Calculated properties

With r2SCAN, we obtain for a neutral chromium-site vacancy in CoCrRu2 (space group #123) (32-atom cell, chemical potentials of the pure elements) (remark: doubtful) a ΔEf of 3.55 eV. With PBEsol, we obtain for a neutral potassium-site vacancy in AlKS2 (space group #15) (32-atom cell, chemical potentials of the pure elements) a ΔEf of 3.72 eV. Calculations on the neutral oxygen self-interstitial in double perovskite CoNbO6Sr2 (space group #225) (40-atom cell, chemical potentials of the pure elements) with HSE06 (remark: doubtful: it includes the strain energy of another functional's geometry) yield a ΔEf of 2.13 eV. With PET-OMat-S (machine-learned potential), we obtain for a neutral gallium-site vacancy (site 2 of 6) in Ga6NP5 (space group #156) (48-atom cell, chemical potentials of the pure elements) a ΔEf of 3.91 eV. With r2SCAN, we obtain for a neutral hydrogen interstitial in Ca2La3Sn3 (space group #193) (32-atom cell, chemical potentials of the pure elements) a ΔEf of -0.99 eV. Calculations on a neutral Cu-on-As antisite (4-fold site) in Ca3Cu2Ni2As4 (space group P-3m1) (33-atom cell, from the pure elements) with HSE06 (remark: doubtful: it includes the strain energy of another functional's geometry) yield a ΔEf of 2.25 eV. With HSE06, we obtain for a neutral scandium-site vacancy in perovskite scandium chromite (40-atom cell, chemical potentials of the pure elements) (remark: not the ground state; doubtful: it includes the strain energy of another functional's geometry) a ΔEf of 11.55 eV. With r2SCAN, we obtain for a neutral germanium-on-silicon antisite (site 2 of 5) in GeMoSi7W3 (space group #44) (36-atom cell, chemical potentials of the pure elements) a ΔEf of 0.77 eV.